Task: estimate the DFT (PBE) result for ordered GaP₀.₆As₀.₄ in R3m (biaxially strained by -1.5% in the (0001) plane).
Answer: strain normal to the (0001) plane 0.640 %

Task: estimate the DFT (PBE) result for GaBBi₂ in P3m1 (biaxially strained by +1.6% in the (0001) plane).
Answer: strain normal to the (0001) plane -0.783 %

Q: What does DFT-LDA give for Mn₃Co₄ in R3̄m (biaxially strained by -2% in the (0001) plane)?
A: The strain normal to the (0001) plane is 0.957 %.

Task: estimate the DFT (PBEsol) result for Zn₅S₂Se₂Te in R3m (biaxially strained by +1.6% in the (0001) plane).
Answer: strain normal to the (0001) plane -0.983 %

Task: estimate the PBE+D3(BJ) result for NbWSe₂Te₂ in P3m1 (biaxially strained by -2% in the (0001) plane).
Answer: strain normal to the (0001) plane 1.010 %

Task: estimate the DFT (PBEsol) result for ordered Na₀.₅Li₀.₅S in P3m1 (biaxially strained by -0.75% in the (0001) plane).
Answer: strain normal to the (0001) plane 0.261 %

Task: estimate the DFT (PBEsol) result for HfZr₂Ti₂N₅ in R3̄m (biaxially strained by -0.8% in the (0001) plane).
Answer: strain normal to the (0001) plane 0.624 %

Task: estimate the DFT (PBEsol) result for 4H-ZnS in P6₃mc (biaxially strained by -0.8% in the (0001) plane).
Answer: strain normal to the (0001) plane 0.520 %

Q: What does r2SCAN meta-GGA give for Ti2W2AlC3 in P3m1 (+1% biaxial strain in the (0001) plane)?
A: The strain normal to the (0001) plane is -0.664 %.

Task: estimate the rev-vdW-DF2 result for Ge2SbGaTe5 in P3m1 (+3% biaxial strain in the (0001) plane).
Answer: strain normal to the (0001) plane -3.705 %

Task: estimate the DFT (PBE) result for LaLuAl2O6 in R3 (-0.5% biaxial strain in the (0001) plane).
Answer: strain normal to the (0001) plane 0.265 %

Q: What does DFT (PBE) give for Rb₂Sn₂O₃ in R3̄m (biaxially strained by -0.5% in the (0001) plane)?
A: The strain normal to the (0001) plane is 0.122 %.